First-principles data

- BaAlIrO$_6$ (barium aluminum iridium oxide) [P312, No. 149]: r²SCAN shifted to the HSE06 gap static index of refraction (electronic only) 2.67, ε$_∞$ 7.15, refractive index at a wavelength of 589 nm 2.50, birefringence in the long-wavelength limit 0.351, 589 nm birefringence 0.314, photon energy hν at the 1 per micron onset of direct absorption 1.28 eV
- C$_{10}$H$_{10}$MnN$_8$O$_6$ [P$\bar{1}$, No. 2]: r²SCAN+rVV10 shifted to the HSE06 gap static index of refraction (electronic only) 1.72, ε$_∞$ 2.95, refractive index at a wavelength of 589 nm 1.75, birefringence in the long-wavelength limit 0.456, 589 nm birefringence 0.494, Abbe number V$_d$ 34
- Ag$_2$HgSiS$_4$ [Pmn2$_1$, No. 31]: r²SCAN shifted to the HSE06 gap static index of refraction (electronic only) 2.50, ε$_∞$ 6.24, refractive index at a wavelength of 589 nm 2.78, birefringence in the long-wavelength limit 0.074, 589 nm birefringence 0.204, photon energy hν at the 1 per micron onset of direct absorption 2.04 eV
- C$_{10}$H$_{10}$CuN$_2$O$_6$P$_2$ [P$\bar{1}$, No. 2]: r²SCAN+rVV10 shifted to the HSE06 gap static index of refraction (electronic only) 1.67, ε$_∞$ 2.77, refractive index at a wavelength of 589 nm 1.69, birefringence in the long-wavelength limit 0.259, 589 nm birefringence 0.276, Abbe number V$_d$ 45
- Tl$_3$Cu$_3$Ta$_2$S$_8$ (thallium copper tantalum sulfide) [C2, No. 5]: r²SCAN+rVV10 shifted to the HSE06 gap static index of refraction (electronic only) 2.56, ε$_∞$ 6.57, refractive index at a wavelength of 589 nm 2.76, birefringence in the long-wavelength limit 0.113, 589 nm birefringence 0.141, Abbe number V$_d$ 9.4
- Rb$_4$NiAs$_2$ (rubidium nickel arsenide) [R$\bar{3}$m, No. 166]: r²SCAN+rVV10 shifted to the HSE06 gap static index of refraction (electronic only) 2.24, ε$_∞$ 5.04, refractive index at a wavelength of 589 nm 2.59, birefringence in the long-wavelength limit 0.615, 589 nm birefringence 2.296, photon energy hν at the 1 per micron onset of direct absorption 1.81 eV
- BaZnCoF$_6$ (barium zinc cobalt fluoride) [C2/c, No. 15]: r²SCAN+U shifted to the HSE06 gap static index of refraction (electronic only) 1.48, ε$_∞$ 2.20, refractive index at a wavelength of 589 nm 1.49, birefringence in the long-wavelength limit 0.003, 589 nm birefringence 0.003, Abbe number V$_d$ 80
- YHIBr [R3m, No. 160]: r²SCAN+rVV10 shifted to the HSE06 gap static index of refraction (electronic only) 2.20, ε$_∞$ 4.85, refractive index at a wavelength of 589 nm 2.29, birefringence in the long-wavelength limit 0.050, 589 nm birefringence 0.066, Abbe number V$_d$ 19
- LiCaPuO5 [C2/c]: r²SCAN shifted to the HSE06 gap static index of refraction (electronic only) 2.10, ε$_∞$ 4.39, refractive index at a wavelength of 589 nm 2.20, birefringence in the long-wavelength limit 0.072, 589 nm birefringence 0.031, Abbe number V$_d$ 13
- ZnAl$_2$O$_4$ spinel [Fd$\bar{3}$m, No. 227]: r²SCAN shifted to the HSE06 gap static index of refraction (electronic only) 1.74, ε$_∞$ 3.02, refractive index at a wavelength of 589 nm 1.75, Abbe number V$_d$ 69, photon energy hν at the 1 per micron onset of direct absorption 6.00 eV, calculated offset of the absorption onset above the band gap 0.01 eV [experiment: refractive index 1.805 (gahnite (spinel), at 589 nm, natural mineral)]
- CaFeGaO$_4$ (calcium iron gallium oxide) [Cmcm, No. 63]: r²SCAN+U shifted to the HSE06 gap static index of refraction (electronic only) 1.87, ε$_∞$ 3.49, refractive index at a wavelength of 589 nm 1.91, birefringence in the long-wavelength limit 0.121, 589 nm birefringence 0.135, Abbe number V$_d$ 27
- KNiP$_3$O$_9$ [R3, No. 146]: r²SCAN+U shifted to the HSE06 gap static index of refraction (electronic only) 1.54, ε$_∞$ 2.36, refractive index at a wavelength of 589 nm 1.55, birefringence in the long-wavelength limit 0.021, 589 nm birefringence 0.022, Abbe number V$_d$ 74
- KCaCdBr$_5$ (potassium calcium cadmium bromide) [C2/c, No. 15]: r²SCAN+rVV10 shifted to the HSE06 gap static index of refraction (electronic only) 1.75, ε$_∞$ 3.06, refractive index at a wavelength of 589 nm 1.79, birefringence in the long-wavelength limit 0.033, 589 nm birefringence 0.037, Abbe number V$_d$ 29
- CsAcSe2 [R-3m]: r²SCAN+rVV10 shifted to the HSE06 gap static index of refraction (electronic only) 2.15, ε$_∞$ 4.64, refractive index at a wavelength of 589 nm 2.26, birefringence in the long-wavelength limit 0.071, 589 nm birefringence 0.093, Abbe number V$_d$ 13
- 4H-PbI$_2$: r²SCAN shifted to the HSE06 gap with spin–orbit coupling static index of refraction (electronic only) 2.57, ε$_∞$ 6.61, refractive index at a wavelength of 589 nm 2.99, birefringence in the long-wavelength limit 0.085, 589 nm birefringence 0.259, photon energy hν at the 1 per micron onset of direct absorption 2.11 eV [experiment: PbI2 (2H, P-3m1): electronic permittivity 6.1 (in the basal plane); PbI2 (P-3m1): refractive index 2.7]
- LiCuPdO$_4$ (lithium copper palladium oxide) [Imma, No. 74]: r²SCAN shifted to the HSE06 gap static index of refraction (electronic only) 2.51, ε$_∞$ 6.29, refractive index at a wavelength of 589 nm 2.71, birefringence in the long-wavelength limit 0.054, 589 nm birefringence 0.019, photon energy hν at the 1 per micron onset of direct absorption 2.56 eV